First-principles data

## TaNbP2 [P1]
r²SCAN results
energy relative to the C2 ordering: -0.251 meV per atom